Simulation summary

trigonal CN3NbV3 in P3m1, trigonal
functional: PET-OMat-S (machine-learned potential)
lowest optical phonon frequency at Γ (imaginary shown as negative): 150.2 cm-1

orthorhombic Rh2ZnPdBi8 intermetallic in Cmmm, orthorhombic
functional: r2SCAN meta-GGA
density of states within about 0.4 eV of the Fermi energy: 0.397 states/eV per atom
energy relative to the I4/mmm ordering: 4.617 meV atom⁻¹

orthorhombic Ta2Ru3IrCo2 intermetallic in Pmm2, orthorhombic
functional: SevenNet-0 (machine-learned potential)
V/N: 14.1 Å³/atom

K2CaH4 in I4/mmm
functional: TPSS
remark: doubtful
directional harmonic mean hole mass ⟨1/m_h*⟩⁻¹: 2.791 m₀